First-principles data

Within r2SCAN meta-GGA, LiBe2GaSe4 (lithium beryllium gallium selenide) (#82) is found to have an electronic permittivity by r2SCAN of 5.73.
Ti11VSi6 (P-31m) was studied in r2SCAN meta-GGA, where its shear modulus equals 89 GPa and its Young's modulus equals 223 GPa.